With r2SCAN, we obtain for a Ga atom (bonded to 4 O; 3.32 Å from the defect) at interstitial H (charge -1; as a hydroxyl; nearest metals Ga at 2.4 Å, Ga at 2.5 Å, Ga at 2.5 Å, Ga at 2.7 Å and Ga at 2.8 Å) in amorphous In-Ga oxide (In:Ga = 1:5) (remark: not checked against measurements; a learned potential made the glass; metals trap two of the electrons, and in HSE06 such forms are almost never as stable as charge +1; without the cell's charged background, about 0.2 eV higher per unit of positive charge; with the core hole its sign may differ) an initial-state Ga 1s core-level binding energy shift relative to the Ga average in the defect-free film of 0.03 eV and an initial-state ΔBE(Ga 1s) vs. the same atom without the defect of -0.44 eV. With r2SCAN, we obtain for a Ga atom (bonded to 4 O; 3.84 Å from the defect) at an O vacancy (charge 0; the missing O was bonded to 1 In and 3 Ga; nearest metals Ga at 1.5 Å, Ga at 2.0 Å, Ga at 2.4 Å, In at 2.5 Å and Ga at 3.2 Å) in amorphous In-Ga-Zn oxide (In:Ga:Zn = 1:4:1) (remark: not checked against measurements; a learned potential made the glass; with the core hole its sign may differ) an initial-state Ga 1s core-level binding energy shift relative to the Ga average in the defect-free film of 0.09 eV and an initial-state ΔBE(Ga 1s) vs. the same atom without the defect of 0.03 eV. With r2SCAN, we obtain for a Ga atom (neighbours O at 1.83, 1.84 and 1.93 Å; H at 1.55 Å; nearest metal Zn at 2.97 Å; 1.55 Å from the defect) at an O vacancy holding one H (charge -1; as H on metal; the missing O was bonded to 3 Ga; nearest metals Ga at 1.6 Å, Ga at 2.1 Å, Ga at 2.2 Å, Zn at 3.2 Å and Ga at 3.6 Å) in Ga-Zn-O in the amorphous phase (Ga:Zn at. ratio 5:1) (remark: not checked against measurements; a learned potential made the glass; metals trap two of the electrons; without the cell's charged background, about 0.2 eV higher per unit of positive charge; with the core hole its sign may differ) an initial-state Ga 1s core-level binding energy shift relative to the Ga average in the defect-free film of -0.27 eV and an initial-state ΔBE(Ga 1s) vs. the same atom without the defect of -0.29 eV. Calculations on a Ga atom (bonded to 4 O and 1 H; to 5 O without the defect; 1.81 Å from the defect) at an O vacancy holding one H (charge +1; as H on metal; the missing O was bonded to 3 Ga; nearest metals Ga at 1.7 Å, Ga at 1.9 Å, Ga at 2.3 Å, Ga at 3.0 Å and Ga at 3.7 Å) in amorphous Ga2O3 with r2SCAN (remark: not checked against measurements; a learned potential made the glass; without the cell's charged background, about 0.2 eV higher per unit of positive charge; with the core hole its sign may differ) yield an initial-state Ga 1s core-level binding energy shift relative to the Ga average in the defect-free film of 0.40 eV and an initial-state ΔBE(Ga 1s) vs. the same atom without the defect of 0.68 eV. With r2SCAN, we obtain for a Ga atom (bonded to 4 O; 1.60 Å from the defect) at an O vacancy (charge +2; the missing O was bonded to 2 Ga and 1 Zn; nearest metals Ga at 1.6 Å, Ga at 2.0 Å, Zn at 2.4 Å, Ga at 3.3 Å and Zn at 3.3 Å) in amorphous In-Ga-Zn oxide (In:Ga:Zn = 1:3:6) (remark: not checked against measurements; a learned potential made the glass; includes a lasting rearrangement of the glass; without the cell's charged background, about 0.2 eV higher per unit of positive charge; with the core hole its sign may differ) an initial-state Ga 1s core-level binding energy shift relative to the Ga average in the defect-free film of 0.47 eV and an initial-state ΔBE(Ga 1s) vs. the same atom without the defect of 0.94 eV. With r2SCAN, we obtain for a Ga atom (bonded to 4 O; 3.22 Å from the defect) at an O vacancy with one H 2.3 Å away (charge -1; as H on metal; the missing O was bonded to 2 In and 1 Ga; the metals nearest to the vacant site are Ga at 1.4 Å, In at 1.8 Å, In at 2.2 Å, Ga at 3.3 Å and Zn at 3.5 Å) in InGaZnO4 (amorphous, quench rate = 3 K/ps) (remark: not checked against measurements; a learned potential made the glass; metals trap two of the electrons, and in HSE06 such forms are almost never as stable as charge +1; without the cell's charged background, about 0.2 eV higher per unit of positive charge; with the core hole its sign may differ) an initial-state Ga 1s core-level binding energy shift relative to the Ga average in the defect-free film of -0.04 eV and an initial-state ΔBE(Ga 1s) vs. the same atom without the defect of -0.10 eV. Calculations on a Ga atom (bonded to 4 O; 3.70 Å from the defect) at an O vacancy holding one H (charge +1; as H on metal; the missing O was bonded to 3 Ga; nearest metals Ga at 1.7 Å, Ga at 1.9 Å, Ga at 2.2 Å, In at 3.2 Å and Ga at 3.7 Å) in In-Ga-O in the amorphous phase (In:Ga at. ratio 1:2) with r2SCAN (remark: not checked against measurements; a learned potential made the glass; includes a lasting rearrangement of the glass; without the cell's charged background, about 0.2 eV higher per unit of positive charge; with the core hole its sign may differ) yield an initial-state Ga 1s core-level binding energy shift relative to the Ga average in the defect-free film of 0.47 eV and an initial-state ΔBE(Ga 1s) vs. the same atom without the defect of 0.08 eV. With r2SCAN, we obtain for a Ga atom (bonded to 5 O; 3.93 Å from the defect) at an O vacancy (charge +2; the missing O was bonded to 2 Ga and 1 Zn; nearest metals Zn at 1.9 Å, Ga at 1.9 Å, Ga at 3.0 Å, Zn at 3.3 Å and Ga at 3.5 Å) in Ga-Zn-O in the amorphous phase (Ga:Zn at. ratio 2:1) (remark: not checked against measurements; a learned potential made the glass; without the cell's charged background, about 0.2 eV higher per unit of positive charge; with the core hole its sign may differ) an initial-state Ga 1s core-level binding energy shift relative to the Ga average in the defect-free film of -0.18 eV and an initial-state ΔBE(Ga 1s) vs. the same atom without the defect of 0.10 eV. Calculations on a Ga atom (bonded to 4 O; 2.35 Å from the defect) at interstitial H (charge -1; as a hydroxyl; nearest metals Ga at 2.3 Å, Ga at 2.6 Å, In at 2.6 Å, Ga at 2.7 Å and In at 2.7 Å) in In-Ga-O in the amorphous phase (In:Ga at. ratio 1:1) with r2SCAN (remark: not checked against measurements; a learned potential made the glass; metals trap two of the electrons, and in HSE06 such forms are almost never as stable as charge +1; includes a lasting rearrangement of the glass; without the cell's charged background, about 0.2 eV higher per unit of positive charge; with the core hole its sign may differ) yield an initial-state Ga 1s core-level binding energy shift relative to the Ga average in the defect-free film of 0.42 eV and an initial-state ΔBE(Ga 1s) vs. the same atom without the defect of 0.35 eV. With r2SCAN, we obtain for a Ga atom (bonded to 5 O; to 4 O without the defect; 3.92 Å from the defect) at an O vacancy (charge +2; the missing O was bonded to 2 Ga and 2 Zn; nearest metals Ga at 1.9 Å, Zn at 2.2 Å, Zn at 2.3 Å, Ga at 3.3 Å and Zn at 3.6 Å) in Ga-Zn-O in the amorphous phase (Ga:Zn at. ratio 1:1) (remark: not checked against measurements; a learned potential made the glass; includes a lasting rearrangement of the glass; without the cell's charged background, about 0.2 eV higher per unit of positive charge; with the core hole its sign may differ) an initial-state Ga 1s core-level binding energy shift relative to the Ga average in the defect-free film of 0.70 eV and an initial-state ΔBE(Ga 1s) vs. the same atom without the defect of 0.29 eV. Calculations on a Ga atom (neighbours O at 1.83, 1.86 and 1.96 Å; H at 1.56 Å; nearest metal Ga at 2.90 Å; 1.56 Å from the defect) at an O vacancy holding two H (charge +2; as one H on metal and a hydroxyl; the missing O was bonded to 2 Ga and 2 Zn; nearest metals Zn at 1.5 Å, Ga at 1.9 Å, Zn at 2.2 Å, Ga at 2.3 Å and Ga at 3.3 Å) in In-Ga-Zn oxide (amorphous, 1:3:2 metal atomic ratio) with r2SCAN (remark: not checked against measurements; a learned potential made the glass; without the cell's charged background, about 0.2 eV higher per unit of positive charge; with the core hole its sign may differ) yield an initial-state Ga 1s core-level binding energy shift relative to the Ga average in the defect-free film of 0.68 eV and an initial-state ΔBE(Ga 1s) vs. the same atom without the defect of 0.46 eV. With r2SCAN, we obtain for a Ga atom (bonded to 4 O; 3.78 Å from the defect) at interstitial H (charge +1; as a hydroxyl; nearest metals In at 2.7 Å, In at 2.8 Å, Zn at 2.8 Å, Zn at 2.8 Å and Ga at 3.1 Å) in In-Ga-Zn oxide (amorphous, 2:1:3 metal atomic ratio) (remark: not checked against measurements; a learned potential made the glass; includes a lasting rearrangement of the glass; without the cell's charged background, about 0.2 eV higher per unit of positive charge; with the core hole its sign may differ) an initial-state Ga 1s core-level binding energy shift relative to the Ga average in the defect-free film of -0.31 eV and an initial-state ΔBE(Ga 1s) vs. the same atom without the defect of 0.02 eV. With r2SCAN, we obtain for a Ga atom (bonded to 4 O; to 5 O without the defect; 2.77 Å from the defect) at interstitial H (charge -1; as a hydroxyl; nearest metals In at 2.6 Å, Ga at 2.6 Å, In at 2.7 Å, Ga at 2.8 Å and In at 2.8 Å) in In-Ga-Zn oxide (amorphous, 2:3:1 metal atomic ratio) (remark: not checked against measurements; a learned potential made the glass; metals trap two of the electrons, and in HSE06 such forms are almost never as stable as charge +1; includes a lasting rearrangement of the glass; without the cell's charged background, about 0.2 eV higher per unit of positive charge; with the core hole its sign may differ) an initial-state Ga 1s core-level binding energy shift relative to the Ga average in the defect-free film of 0.01 eV and an initial-state ΔBE(Ga 1s) vs. the same atom without the defect of 0.09 eV. Calculations on a Ga atom (bonded to 5 O; 3.69 Å from the defect) at interstitial H (charge -1; as a hydroxyl; nearest metals Ga at 2.4 Å, Ga at 2.5 Å, Zn at 2.5 Å, In at 2.7 Å and In at 2.7 Å) in In-Ga-Zn oxide (amorphous, 3:2:1 metal atomic ratio) with r2SCAN (remark: not checked against measurements; a learned potential made the glass; it may ionize in a larger cell; metals trap two of the electrons, and in HSE06 such forms are almost never as stable as charge +1; without the cell's charged background, about 0.2 eV higher per unit of positive charge; with the core hole its sign may differ) yield an initial-state Ga 1s core-level binding energy shift relative to the Ga average in the defect-free film of -0.24 eV and an initial-state ΔBE(Ga 1s) vs. the same atom without the defect of -0.22 eV. Calculations on a Ga atom (bonded to 4 O; 2.97 Å from the defect) at an O vacancy holding one H (charge -1; as H on metal; the missing O was bonded to 2 In and 1 Ga; nearest metals Ga at 1.6 Å, In at 1.9 Å, In at 2.4 Å, In at 3.1 Å and Ga at 3.1 Å) in In-Ga-O in the amorphous phase (In:Ga at. ratio 2:1) with r2SCAN (remark: not checked against measurements; a learned potential made the glass; metals trap two of the electrons, and in HSE06 such forms are almost never as stable as charge +1; without the cell's charged background, about 0.2 eV higher per unit of positive charge; with the core hole its sign may differ) yield an initial-state Ga 1s core-level binding energy shift relative to the Ga average in the defect-free film of -0.26 eV and an initial-state ΔBE(Ga 1s) vs. the same atom without the defect of -0.23 eV. Calculations on a Ga atom (bonded to 5 O; 3.96 Å from the defect) at an O vacancy (charge +2; the missing O was bonded to 4 Zn; nearest metals Zn at 2.2 Å, Zn at 2.6 Å, Zn at 2.8 Å, Ga at 3.1 Å and Zn at 3.3 Å) in Ga-Zn-O in the amorphous phase (Ga:Zn at. ratio 1:2) with r2SCAN (remark: not checked against measurements; a learned potential made the glass; includes a lasting rearrangement of the glass; without the cell's charged background, about 0.2 eV higher per unit of positive charge; with the core hole its sign may differ) yield an initial-state Ga 1s core-level binding energy shift relative to the Ga average in the defect-free film of 0.10 eV and an initial-state ΔBE(Ga 1s) vs. the same atom without the defect of 0.33 eV.